Calculated properties

[HSE06, as a correction to r2SCAN] TmCuW2O8 (P2/c), (010) surface (remark: 4f levels left out): electron affinity χ calculated with HSE06 = 3.61 eV, IP (HSE06, most stable facet) = 6.01 eV